Calculated properties

DFT-r2SCAN predicts that an O atom (bonded to 2 In, 1 Ga and 1 Zn; to 1 In, 1 Ga and 2 Zn without the defect; 3.54 Å from the defect) at an O vacancy (charge +2; the missing O was bonded to 2 In and 2 Zn; nearest metals In at 2.2 Å, In at 2.4 Å, Zn at 2.7 Å, Zn at 2.9 Å and Zn at 3.1 Å) in a-InGaZnO₄ (cooling rate 270 K/ps) (remark: such values missed their lab check; a learned potential made the glass) has a ¹⁷O C_Q of -2.17 MHz and a η (EFG) of 0.31.